First-principles data

compound & system & method & remark & C 1s core ionization energy (relative to the vacuum level of the surface with no adsorbate, calibrated using one experimental peak) [eV] \\
\hline
α-cristobalite SiO$_{2}$(101) surface with 4.9 single silanol groups per nm² & C atom (in a molecule with no bond to the surface; bonded to 3 H and S) of intact adsorbed MeSO3H, coverage 0.61 × 10¹⁴ cm⁻² & PBEsol ΔSCF on r2SCAN+rVV10 geometries & its lab check passed, but had no case like this & 291.21 \\